When the reaction PH3 → PH2* + H* (opening one of the surface's Si-Si bonds) on Cl-passivated Si(100)-2×1 with each dimer atom bonded to one Cl (1.18 nm² cell, gas at 10 Pa) is calculated with transition-state theory on ωB97M-V//r2SCAN+rVV10 (remark: r2SCAN+rVV10 missed its lab check on sticking probabilities; with estimated vibrations), the log10 k_fwd (k_fwd in s⁻¹, adsorbed reactant) at 250 °C is -9.3. We ran transition-state theory on optB88-vdW//r2SCAN+rVV10 on the reaction N-H* + Mo(MeCp)(CO)2(NO) → N-Mo(CO)2(NO)* + MeCpH (Mo(MeCp)(CO)2(NO) = dicarbonyl(methylcyclopentadienyl)(nitrosyl)molybdenum) at a full inhibitor layer of acetic acid (bound by AcOH + NH2* → C2H3O2* + NH3; 4.3 per nm²), less one molecule per cell, on non-crystalline Si3N4 with 4.3 surface NH2 and 4.3 surface NH per square nanometer (1.16 nm² cell, gas at 10 Pa) (remark: not checked against measurements; its edge-sharing tetrahedra may be unusually reactive; one patch of a glass that a learned potential made; the slab has a lower form; with estimated vibrations) and found that its log10 k_fwd (k_fwd in s⁻¹, adsorbed reactant) at 250 °C is -8.8. When the reaction [C2H5O]* + Ru(EtCp)2 → EtCp* + [C2H5O]Ru(EtCp) (Ru(EtCp)2 = bis(ethylcyclopentadienyl)ruthenium) at a full inhibitor layer of ethanol (bound by EtOH + OH* → C2H5O* + H2O; 5.6 per nm²), less one molecule per cell, on Cu2O(100) with a bridging OH density of 5.6 nm⁻², as a model of the native oxide on Cu (1.43 nm² cell, gas at 10 Pa) is calculated with transition-state theory on optB88-vdW//r2SCAN+rVV10 (remark: not checked against measurements; from a constrained structure, not a true saddle; with estimated vibrations), the log10 k_fwd (k_fwd in s⁻¹, adsorbed reactant) at 250 °C is -31.3. When the reaction [I]* + Hf(NMe2)4 → NMe2* + [I]Hf(NMe2)3 (Hf(NMe2)4 = tetrakis(dimethylamido)hafnium) at a full inhibitor layer of iodoethane (bound by EtI → C2H4* + I* + ½ H2; 2.5 per nm²) on clean ruthenium (0001) surface (1.57 nm² cell, gas at 10 Pa) is calculated with transition-state theory on rev-vdW-DF2//r2SCAN+rVV10 (remark: not checked against measurements; from a constrained structure, not a true saddle; the products lie above the transition state; with estimated vibrations), the log10 k_fwd (k_fwd in s⁻¹, adsorbed reactant) at 250 °C is -8.2. We ran transition-state theory on HSE06-D3(BJ)//r2SCAN+rVV10 on the reaction O-[C5H15N2Si]* + MoO2Cl2 → O-MoOCl2(O[C5H15N2Si])* at a full inhibitor layer of tris(dimethylamino)(methyl)silane (bound by SiMe(NMe2)3 + H* → SiC5H15N2* + C2H7N; 1.4 per nm²), less one molecule per cell, on a-SiO2 with an OH site density of 4.1 sites/nm² (1.45 nm² cell, gas at 10 Pa) (remark: not checked against measurements; one patch of a glass that a learned potential made; the slab has a lower form; with estimated vibrations) and found that its log10 k_fwd (k_fwd in s⁻¹, adsorbed reactant) at 400 °C is -5.4. When the reaction [C4H7O]* + Ru(EtCp)2 → EtCp* + [C4H7O]Ru(EtCp)* (Ru(EtCp)2 = bis(ethylcyclopentadienyl)ruthenium) at a full inhibitor layer of butanal (bound by butanal → C4H7O* + ½ H2; 5.9 per nm²), less one molecule per cell, on bare Mo(110) (1.54 nm² cell, gas at 10 Pa) is calculated with transition-state theory on optB88-vdW//r2SCAN+rVV10 (remark: not checked against measurements; from a constrained structure, not a true saddle; with estimated vibrations), the log10 k_fwd (k_fwd in s⁻¹, adsorbed reactant) at 250 °C is -44.9. We ran transition-state theory on optB88-vdW//r2SCAN+rVV10 on the reaction O-H* + HfCl4 → O-HfCl3* + HCl at a full inhibitor layer of (dimethylamino)trimethylsilane (bound by SiMe3(NMe2) + H* → SiC3H9* + C2H7N; 3.9 per nm²) on a-Ta2O5 with an OH site density of 4.7 sites/nm² (1.27 nm² cell, gas at 10 Pa) (remark: not checked against measurements; a higher saddle may lie on the way; an unconfirmed saddle; one patch of a glass that a learned potential made; the slab has a lower form; with estimated vibrations) and found that its log10 k_fwd (k_fwd in s⁻¹, adsorbed reactant) at 250 °C is -16.8. We ran transition-state theory on rev-vdW-DF2//r2SCAN+rVV10 on the reaction C3H9Si* + H2 → C3H10Si + H* at a full inhibitor layer of (dimethylamino)trimethylsilane (bound by SiMe3(NMe2) + H* → SiC3H9* + C2H7N; 2.7 per nm²) on amorphous MoO3 with 4.1 OH/nm² (model of the native oxide on Mo) (1.46 nm² cell, gas at 10 Pa) (remark: r2SCAN+rVV10 missed its lab check on layers' densities and losses; one patch of a glass that a learned potential made; with estimated vibrations) and found that its log10 k_fwd (k_fwd in s⁻¹, adsorbed reactant) at 250 °C is -10.4. We ran transition-state theory on ωB97M-V//r2SCAN+rVV10 on the reaction Si2H6 → SiH2(SiH3)* + H* (opening one of the surface's Si-Ge bonds) on Si0.5Ge0.5(100)(2×1) at 1 ML Cl coverage (one Cl on each dimer atom) (1.22 nm² cell, gas at 10 Pa) (remark: r2SCAN+rVV10 missed its lab check on sticking probabilities; a lower path may exist; a lower, reacted state exists; one random arrangement of the alloy; with estimated vibrations) and found that its log10 k_fwd (k_fwd in s⁻¹, adsorbed reactant) at 250 °C is -7.3. We ran transition-state theory on HSE06-D3(BJ)//r2SCAN+rVV10 on the reaction Ru(dmpd)2 → C14H21Ru* + H* (by C-H scission; Ru(dmpd)2 = bis(2,4-dimethylpentadienyl)ruthenium) on amorphous WO3 with 4.1 OH/nm² (model of the native oxide on W) (1.46 nm² cell, gas at 10 Pa) (remark: r2SCAN+rVV10 missed its lab check on sticking probabilities; a higher saddle may lie on the way; an unconfirmed saddle; an upper limit; one patch of a glass that a learned potential made; with estimated vibrations) and found that its log10 k_fwd (k_fwd in s⁻¹, adsorbed reactant) at 250 °C is -5.1. We ran transition-state theory on HSE06-D3(BJ)//r2SCAN+rVV10 on the reaction MoO2Cl2 → MoO2Cl* + Cl* at a full inhibitor layer of butanethiol (bound by BuSH + OH* → C4H9S* + H2O; 5.2 per nm²), less one molecule per cell, on a-InGaZnO4 with an OH site density of 6.9 sites/nm² (1.16 nm² cell, gas at 10 Pa) (remark: not checked against measurements; from a constrained structure, not a true saddle; one patch of a glass that a learned potential made; the slab has a lower form; the top may be a constrained point on the way into the layer; with estimated vibrations) and found that its log10 k_fwd (k_fwd in s⁻¹, adsorbed reactant) at 400 °C is 11.6. We ran transition-state theory on ωB97M-V//r2SCAN+rVV10 on the reaction aniline → NHPh* + H* (by N-H scission) on hydroxylated monoclinic ZrO2(-111), with 4.5 bridging OH per nm² (1.33 nm² cell, gas at 10 Pa) (remark: r2SCAN+rVV10 missed its lab check on sticking probabilities; includes a rearrangement of the surface; with estimated vibrations) and found that its log10 k_fwd (k_fwd in s⁻¹, adsorbed reactant) at 250 °C is 4.1.